DFT results

| Compound | Functional | Energy from the start [eV] |
|---|---|---|
| Si: silicon with 1 B and 1 C added, in charge state +1, structure 2f9650 | PBEsol | 0.21 |